* Zn2VN3 (Cmc21): Kwant, on bands from HSE06 with spin-orbit coupling (remark: or less, for an indirect gap, without phonons) peak tunnelling current density under forward bias -6 log₁₀ of A/cm², J_tunnel at 0.3 V reverse bias -6 log₁₀ of A/cm²
* Mg3TeSe2 (Cc): r²SCAN shear modulus μ 16 GPa, elastic modulus 43 GPa
* Nb2ZrH6 (Immm, no. 71): r²SCAN volume per atom 8 Å³ per atom
* SnSc2Te4 (C2/m, no. 12): HSE06 with spin-orbit coupling E_inv (HSE06, negative for inverted bands) 0.99 eV, Eg (HSE06+SOC) 0.17 eV, topological energy gap from the HSE06 hybrid functional 0.00 eV
* Sb2Te2S (R-3m): r²SCAN+D4 κL along the highest-κ direction at 300 K (r2SCAN, BTE) 1.87 W/(m K)
* Al7Mg6 (R-3m, no. 166), temperature: 300: Boltzmann equation in r²SCAN mean relative phonon linewidth at 300 K (BTE, r2SCAN) 2.30 %, r2SCAN BTE coherent share of κ_lat at 300 K 13.33 %
* NaMg4P3 (R-3m), (0001) surface: r²SCAN+rVV10 surface energy 0.5 J m⁻²
* Ta2Se9 (P-1, no. 2): strained cells' stresses (r²SCAN+rVV10) longitudinal modulus used as AMSET input 39 GPa
* Cd2HgCaSe4 (I-42m, no. 121): r²SCAN+rVV10 bulk modulus B 48 GPa
* LiCl (P63mc): a calculation of effective masses (r²SCAN on HSE06's structure, without spin-orbit coupling) energy separation between the highest and second-highest valence bands at the VBM k-point 0.08 eV
* ZnNdCsTe3 (Cmcm, no. 63): r²SCAN shear modulus μ 10 GPa, elastic modulus 25 GPa
* BeY2O4 (Pnma, no. 62): r²SCAN mass density 4.58 g/cm³, energy relative to the most stable decomposition products 26 meV per atom, cohesive energy Ec 6.92 eV atom⁻¹
* La4Te3S (R-3m, no. 166): r²SCAN+rVV10 magnetic moment per atom 0.0 Bohr magnetons per atom
* RhFe3 (P4/mmm, no. 123), (311) surface: r²SCAN surface energy 2.6 J m⁻²
* ZnPd3Hf2 (P-3m1, no. 164), (10-12) surface: r²SCAN surface energy 1.5 J m⁻²
* CdCu2GeSeS3 (Cm, no. 8): AMSET without the carriers' screening of phonons (r²SCAN's bands fitted to HSE06's, with spin-orbit coupling) fraction of electron scattering due to polar phonons in the pure crystal at 600 K 94 %, thermoelectric power factor (PF) anisotropy ratio, best/worst axis, with electron doping optimised for the best axis (AMSET, T = 600 K) 1.0, maximum n-type power factor along the best axis at 600 K (AMSET) 6.7 μW/(cm K²), AMSET n-type conductivity at 600 K for n = 10¹⁹ cm⁻³ 212 S/cm, electron mobility at n = 10¹⁹ cm⁻³ and 600 K (AMSET) 132 cm²/Vs
* Pt2BiTe3 (P-3m1, no. 164): r²SCAN, from the optical spectrum conduction-electron plasma energy 4.45 eV
* Ga3CuP2Se2 (Fmm2, no. 42): HSE theoretical bandgap energy 1.3 eV
* BeZnS2 (R3m, no. 160), (11-20) surface: r²SCAN+rVV10 surface energy 0.7 J m⁻²
* Be2Zr (P6/mmm, no. 191): r²SCAN r.m.s. velocity on the Fermi surface 4.81 10⁵ m/s
* Sn3SrS4 (Pm, no. 6): HSEsol enthalpy of formation -0.9 eV atom⁻¹
* BeSO4·4H2O (I-4c2, no. 120): r²SCAN+rVV10 mass density 1.76 g/cm³, energy relative to the most stable decomposition products -20 meV per atom, cohesive energy Ec 4.10 eV atom⁻¹ [experiment: density = 1.713 g/cm³ (tetragonal, 283.65 K)]
* AlInCu2Se2S2 (P1, no. 1): phonons at Γ and the response to a field (r²SCAN+rVV10) εs (AMSET input) 10.0, effective energy of the polar optical phonons 32 meV
* ZnSiAsP (Cc, no. 9): r²SCAN mass density 4.11 g/cm³, energy relative to the most stable decomposition products 4 meV per atom, cohesive energy Ec 3.44 eV atom⁻¹